Compound & Symmetry & Case & Method & Remark & Result \\
\hline
RbBr (rubidium bromide) & Immm & Ca$_{\mathrm{Rb}}$, +3% biaxial strain in the (110) plane, 1/16 doping & r2SCAN meta-GGA & doubtful & net spin moment of the cell 0.088 μB; largest spin moment on one atom 0.001 μB \\
Ga$_{2}$AlP$_{3}$ & P3m1 & V$_{\mathrm{Al}}^{×}$ (site 1 of 2), 36 atoms/cell & rSCAN & - & net spin moment of the cell 1.016 μB; largest spin moment on one atom 0.212 μB \\
SiGe$_{11}$ & P3m1 & In$_{\mathrm{Si}}$, 1 of 4 replaced & DFT (PBE) & doubtful: the moment doesn't fit the electron count, so bands are partly filled on this k-mesh & net spin moment of the cell 0.553 μB; largest spin moment on one atom 0.029 μB \\
Ge$_{5}$Si$_{7}$ & R3 & V$_{\mathrm{Si}}^{×}$ (next to 1 Ge and 3 Si), 24 atoms/cell & DFT (PBEsol) & doubtful: the moment doesn't fit the electron count, so bands are partly filled on this k-mesh & net spin moment of the cell 0.665 μB; largest spin moment on one atom 0.069 μB \\
BaSrF$_{4}$ & R$\bar{3}$m & V$_{\mathrm{F}}^{×}$ (4-fold site), 24 atoms/cell & DFT (PBE) & - & net spin moment of the cell 1 μB; largest spin moment on one atom 0.030 μB \\
Cr2O3 & R-3c & neutral Cr vacancy, 40-atom cell & r2SCAN+rVV10 & - & net spin moment of the cell 0.000 μB; largest spin moment on one atom 2.779 μB \\
Ga2AlAs3 & P3m1 & Si substituting for Ga (site 1 of 2), 1 in 8 & r2SCAN meta-GGA & doubtful & net spin moment of the cell 0.316 μB; largest spin moment on one atom 0.030 μB \\
SnC (tin carbide) & P6$_{3}$mc & V$_{\mathrm{Sn}}^{×}$ (site 2 of 2), 32 atoms/cell & LAK & doubtful & net spin moment of the cell 2 μB \\
ScInAl2N4 & P3m1 & neutral Sc vacancy, 32-atom cell & vdW-DF-C09 & - & net spin moment of the cell 2.999 μB; largest spin moment on one atom 0.756 μB \\
AlIn$_{2}$Ga$_{2}$P$_{5}$ & I$\bar{4}$m2 & Ge$_{\mathrm{P}}$ (next to 4 In), 1 of 25 replaced & r2SCAN meta-GGA & doubtful & net spin moment of the cell 0.500 μB; largest spin moment on one atom 0.070 μB \\
K2CaC2O6 & R-3m & Sr substituting for K, 1 in 8 & r2SCAN meta-GGA & - & net spin moment of the cell 1 μB; largest spin moment on one atom 0.118 μB \\
GeSi$_{2}$N$_{4}$ & P2$_{1}$/m & V$_{\mathrm{N}}^{×}$ (site 3 of 4), 28 atoms/cell & DFT (PBEsol) & doubtful & net spin moment of the cell 0.458 μB; largest spin moment on one atom 0.067 μB \\